Computed values

AgCd2GaSeS3 (Cm)
functional: HISS
remark: doubtful: it includes the strain energy of another functional's geometry
energy of mixing from AgCd2GaS4 and AgCd2GaSe4 in the I-42m structure: 3.800 meV/atom